DFT results

1. aqueous cleavage of the Si-N bond of Si(NH2)2-NH in the ring Si(NH2)2NH(SiH2NH)2 (a cluster model of silicon nitride) by F⁻, microsolvated by 3 extra waters, 1 mol/L etchant, associative route: PBE0-D3(BJ)/SMD//B3LYP-D4 (remark: this method missed its lab check; ωB97M-V's Si-N barriers are far below those from measured etch rates) Gibbs free energy barrier at 25 °C (largest rise from the reactants or any preceding minimum) 78.3 kJ mol⁻¹, log10 of the per-bond transition state theory rate in s⁻¹ at 25 °C in 1 M etchant -0.9
2. excess Ru atom in non-crystalline AlN, charge state +1, averaged over the lowest-energy site in each cell: DFT-r2SCAN (remark: a learned potential made the glass) q_Bader(Ru) -0.06 e, total magnetic moment 1.7 μB
3. HfO2 (Pca21), C on O's site next to C on O's site, in its lowest form at each charge: DFT-HSE06 (remark: not checked against measurements) (+1/+2) CTL above the VBM 3.40 eV, pressure coefficient of the (+2/+1) charge transition level with respect to the valence band edge -8 meV/GPa, pressure coefficient of the energy separation from the (+2/+1) level up to the CBM 17 meV/GPa
4. dissociation of adsorbed CH₂CHCHC into adsorbed CHCHCHC and H on Ru(0001): r2SCAN+rVV10//rev-vdW-DF2 (remark: not checked against measurements) energy of reaction with all species adsorbed separately -0.54 eV
5. reaction Co(CO)₂(NO)(PH₃)⁺(g) → Co(CO)₂(PH₃)(g) + NO⁺(g): ωB97M-V//ωB97X-D3(BJ) (remark: not checked against measurements; spin-contaminated) energy of dissociation at 0 K 4.00 eV
6. gaseous TaEt, name: ethyltantalum: PBE0-D3(BJ)//ωB97X-D3(BJ) (remark: not checked against measurements) vertical ionization energy 6.57 eV, adiabatic ionization potential with rearrangement of the cation 6.36 eV, vertical electron affinity 0.57 eV, adiabatic electron affinity (AEA) 0.65 eV, anion VDE 0.72 eV
7. the transition state in the aqueous cleavage of the As-O bond of As(OH)2-OAs(OH)2 (a cluster model of the native oxide of a III-V compound of As) by H2O2 (keeping its O-O bond), 3 further explicit waters, etchant at 1 mol/L, direct path with no adduct; at this point: As-O forms, As-O breaks and H transfer: B3LYP-D4/C-PCM length of the As–O bond to the leaving group 2.793 Å, unsigned wavenumber of the imaginary mode 561 cm⁻¹, r(As–O, forming) 2.135 Å, angle of the bond being formed to the leaving-group bond 174 degrees
8. clean (110) surface of molybdenum, reaction [C4H9O3P]H* + Ru(EtCp)2 → [C4H9O3P]Ru(EtCp)* + EtCpH (Ru(EtCp)2 = bis(ethylcyclopentadienyl)ruthenium) at a full inhibitor layer of butylphosphonic acid (bound by BuPO3H2 → PC4H10O3* + ½ H2; 5.9 per nm²), at a gas pressure of 10 Pa, in a 1.54 nm² simulation cell: transition-state theory on r2SCAN+rVV10 (remark: not checked against measurements; a structure isn't fully relaxed; from a constrained structure, not a true saddle; with estimated vibrations) Arrhenius activation energy referenced to the adsorbed state at 250 °C 8.05 eV, log10 of the prefactor of the reaction from the adsorbed state in s⁻¹ at 250 °C 12.9, log10 of the rate constant from the adsorbed state in s⁻¹ at 250 °C -64.6, base-10 logarithm of the reactive sticking coefficient, 250 °C -78.6
9. amorphous Al₂O₃ surface with OH at an areal density of 7.2 nm⁻², surface O atom (bonded to 2 Al; accepting an H bond from N; 1.9 Å below the adsorbate-free surface's top heavy atom) beside reacted Ta(NMe2)5 (turned into C10H31N5Ta (with H from the slab, on O)), θ = 0.45 nm⁻²: r2SCAN on r2SCAN+rVV10 geometries (remark: one small patch, and a learned potential made the glass; the surface is metastable, as it has a lower form; other products may be lower) net Bader charge of the oxygen atom in the ground state -1.60 e, Q_Bader of O (final state, incl. core-hole charge) -0.90 e
10. β-Si3N4(0001) with 6.0 NH2 and 6.0 NH per nm², band of the N-H stretch of hydrogen-bonded NH2 bonded to two Si (the higher in wavenumber of 2 such; one mode per cell) at the reacting site after the step N-H* + MoF6 → N-MoF5* + HF, 1.5 nm² cell: DFT-PBEsol (remark: the product may have lower forms) bond length averaged over the stretching bonds 1.068 Å
11. quartz (SiO₂) (P3₂21, no. 154), defect pair of a substitutional magnesium impurity at the silicon site and a substitutional tin impurity at the silicon site, total spin moment of 1 μB in the +1 charge state and 0 μB in the 0 charge state: HISS (remark: it has rearranged away from the named sites; the same atoms are lower as another defect; the carrier changes its orbital on the way; from an extrapolated curve; such barriers missed their lab check, and real ones can be far lower) height of the crossing point above the initial-state minimum in the configuration coordinate diagram, hole capture at q = 0 0.00 eV
12. wurtzite GaN co-doped with Li (8.33% of cation sites) and Nb (8.33% of cation sites), stress-free, Ga₄₀Li₄Nb₄N₄₈ SQS supercell, one configuration: DFT-PBEsol (remark: not checked against measurements) unit-cell dimension a 3.222 Å, cell parameter c 5.176 Å
13. a-InGaZnO₄, O atom (bonded to 1 Ga and 2 Zn; to 2 Ga and 2 Zn without the defect; 1.91 Å from the defect) at an O vacancy (charge +2; the missing O was bonded to 1 In, 1 Ga and 2 Zn; nearest metals Zn at 1.9 Å, Ga at 2.1 Å, Zn at 2.5 Å, In at 3.0 Å and Ga at 3.1 Å): DFT-r2SCAN (remark: not checked against measurements; a learned potential made the glass; without the cell's charged background, about 0.2 eV higher per unit of positive charge; with the core hole its sign may differ) ΔEB(O 1s, initial state) with respect to the pristine-film O average -0.24 eV, O 1s binding energy shift in the initial-state approximation, relative to the same atom without the defect -0.07 eV
14. threefold-coordinated C atom with one dangling bond and three Si neighbours, near the interface between Al₂O₃ and 4H-SiC(0001), 1.0 Å into the 4H-SiC from interface 2, the C face, (000-1), of 4H-SiC against Al2O3, total charge +1, reaction: among the atoms of C-H + H on an anion, a step that breaks C-H, O-Al and O-H and forms C-H, O-H and Al-O: DFT-HSE06 (remark: one path at one site in one model; a more direct path may be much lower; not checked against measurements) energy of the transition state relative to the neutral dangling bond alone, H2 in the gas and a hole at the valence edge of 4H-SiC -1.22 eV
15. the gas-phase dissociative ionization e⁻ + BF3(NHMe2) → BF2(NHMe2)⁺ + F + 2 e⁻: ωB97M-V//ωB97X-D3(BJ) (remark: not checked against measurements) thermodynamic threshold (T = 0 K) 12.26 eV
16. ZB InP, substitutional gallium impurity at the phosphorus site, total spin moment of 2 μB in the +2 charge state and 3 μB in the +1 charge state: DFT-r2SCAN (remark: one charge is never the lowest (negative U); the same atoms are lower as another defect; the spin is unsure; one charge would lose its carrier to a band; from an extrapolated curve; such values missed their lab check) structural relaxation energy of the q = +2 state from the atomic positions of the q = +1 state 0.09 eV, S (q = +2, from the q = +1 geometry) 8.7
17. gaseous InMe(OiPr)⁻, singlet, anion of: isopropoxo(methyl)indium: ωB97X-D3(BJ) central atom–ligand distance d(In–C) 2.294 Å, distance between the indium and oxygen atoms 2.136 Å, ∠C–In–O 96 degrees
18. clean (110) surface of tungsten, reaction TaCl5 → TaCl4* + Cl* at a full inhibitor layer of aniline (bound by aniline → C6H6N* + ½ H2; 2.0 per nm²), at a gas pressure of 10 Pa, in a 1.48 nm² simulation cell: transition-state theory on optB88-vdW//r2SCAN+rVV10 (remark: not checked against measurements; the inhibitors move aside, over an unknown barrier; with estimated vibrations) Arrhenius activation energy referenced to the adsorbed state at 400 °C 0.29 eV, log10 of the rate constant from the adsorbed state in s⁻¹ at 400 °C 11.0, log10 of the reverse rate constant in s⁻¹ at 400 °C 4.5, base-10 logarithm of the reactive sticking coefficient, 400 °C 0.0
19. the gas-phase protolysis ZnCl2 + HI → ZnClI + HCl: PBE0-D3(BJ)//ωB97X-D3(BJ) ΔrH(298 K) -26.1 kJ mol⁻¹
20. Si(100)-(2×1), with one H on each dimer atom, band of the rock of CH3 bonded to C (mixed with the rock of CH2 bonded to two C; rock of CH2 bonded to C and Si; the lower in wavenumber of 2 such; one mode per cell) at the reacting site after the step Si-H* + Si(nPr)(OMe)3 → Si-Si(nPr)(OMe)2* + MeOH, 1.2 nm² cell: DFT-PBEsol (remark: not checked against measurements; the product may have lower forms; rough, from few k-points) integrated IR absorption intensity per cell, summed over both in-plane polarisations 16 km/mol
21. ordered Hf₀.₅Zr₀.₅O₂ (Pc, no. 7), substitutional copper impurity at the hafnium site, total spin moment of 1 μB in the -2 charge state and 0 μB in the -3 charge state: DFT-r2SCAN (remark: such values missed their lab check) structural relaxation energy of the q = -2 state from the atomic positions of the q = -3 state 1.42 eV, structural relaxation energy of the q = -3 state from the atomic positions of the q = -2 state 0.91 eV
22. polar orthorhombic (Pca21) Hf0.5Zr0.5O2 with La on 12.5% of the cation sites, Si on 6.25% of the cation sites and compensating vacancies on 3.12% of the O sites, stress-free, one quasi-random Hf13Zr13La4Si2O62 cell, single domain, axis 1 the long one and 3 along the polarization as counted from fluorite: DFT-r2SCAN (remark: not checked against measurements; the polar phase is strongly distorted) e31 -0.75 C m⁻², e32 -0.82 C m⁻², e15 -0.10 C m⁻², e24 0.46 C m⁻²
23. gaseous V(SH), name: (sulfanyl)vanadium: PBE0-D3(BJ)//ωB97X-D3(BJ) (remark: not checked against measurements; not a one-electron transition, so may not be a spectrum's first strong band) vertical electron affinity 0.72 eV, anion VDE 0.84 eV
24. RbGa₇ (R3̄m, no. 166), r2SCAN-relaxed structure: r2SCAN + Boltzmann transport with a constant mean free path (remark: this method missed its lab check; so anisotropic that a polycrystal's value can lie far from the mean) apparent carrier conc. n_Hall at 295 K (from magnitude of avg. RH) 0.114 ×10²² cm⁻³, Hall mobility μH at 295 K per nanometer of mean free path 11.1 cm²/Vs
25. amorphous porous organosilicate (SiCOH) with a 2:3 molar ratio of methyl groups to silicon (Si₂₇C₁₈O₄₅H₅₄ structural model), reaction Si-O + HBr → Si-Br + H-O of one molecule with one Si-O bond, scission of one 1.64 Å bond chosen for its low-lying transition state, with 3 O and 1 C around the attacked silicon and 2 Si subtending 133° at the leaving oxygen: r2SCAN+rVV10 (remark: barely checked against measurements; the glass is a bond-switching model; probably about 0.2 eV too low, to judge by coupled cluster on molecules) ETS (vs. free gas + empty glass) 0.86 eV, reaction barrier measured from the molecule's most stable state beside the bond 1.27 eV
26. perovskite SrTiO3 with 1 Sc for Ti and 1 interstitial H in 8 formula units, lowest arrangement found, stress-free, space group P1, pseudocubic axes a ≤ b ≤ c, single domain at 0 K and fixed strain: DFT-PBEsol (remark: the same calculation in r2SCAN+rVV10 missed its lab check; a very soft mode makes the permittivity uncertain along one axis; the cell is polar, so this may be a frozen ferroelectric's response; its symmetry isn't settled; omits the quantum motion that keeps real SrTiO3 non-polar) mean static relative permittivity 251, static relative permittivity along the a axis 142, static εr along b 550, static k value in the c direction 59.6
27. gaseous GaH3(OMe2), name: (dimethyl ether)trihydridogallium: ωB97M-V//ωB97X-D3(BJ) (remark: not checked against measurements) vertical ionization energy 10.07 eV, first adiabatic ionization energy 8.93 eV
28. acid dissociation HS₂O₃⁻ ⇌ S₂O₃²⁻ + H⁺ in aqueous solution, ligand, in any protonation state: thiosulfate: r2SCAN-D4/SMD//B3LYP-D4 with no outer waters and a literature proton hydration energy (remark: the same calculation in ωB97M-V/SMD missed its lab check; the method's mean absolute error on like measurements is 3.4 log units) acid dissociation constant (pKa) at 25 °C 10.7
29. the gas-phase reaction CoCp(CO) + SiF(OH)(OSiH3)2 → CoH(OSiF(OSiH3)2)Cp(CO), second reactant: a molecular model of a silanol beside a fluoride; surface modeled: silica: ωB97M-V//ωB97X-D3(BJ) Eckart tunneling correction factor for the highest transition state on the singlet pathway at 100 °C 3.1, Eckart tunneling correction factor for the highest transition state on the singlet pathway at 200 °C 2, Eckart tunneling correction factor for the highest transition state on the singlet pathway at 300 °C 1.6, Eckart tunneling correction factor for the highest transition state on the singlet pathway at 400 °C 1.4
30. CH₃CH* + O* → CH₃C* + OH* on Rh(111): harmonic transition-state theory on RPBE//rev-vdW-DF2 (remark: only an estimate, as no saddle converged) log10 of the forward reaction rate per site in s⁻¹ at unit coverages and 200 °C 4.9, log10 of the forward reaction rate per site in s⁻¹ at unit coverages and 300 °C 6.4, log10 of the forward reaction rate per site in s⁻¹ at unit coverages and 400 °C 7.5, log10(k_rev/s⁻¹) at 300 °C, per site at unit coverages 2.4
31. pristine (111) facet of Pt, ordered monolayer of the thiol C11H24S (R-SH → RS* + ½ H2, R = undecyl), 5 molecules/nm², 1 per cell: BEEF-vdW on rev-vdW-DF2 geometries (remark: not checked against measurements) grafting energy per molecule from the vapour onto the ungrafted surface (favourable when negative) -1.53 eV, φ (uncoated substrate) 5.92 eV
32. Si(nPr)Cl3 adsorbed on TiN(111), with a full layer of O in the places of the next N, and H on one O in three, coverage 1.08 per nm², intact: r2SCAN+rVV10 (remark: an idealized termination) sum of the net atomic Bader charges over the adsorbate 0.03 e, adsorption-induced work function change 0.28 eV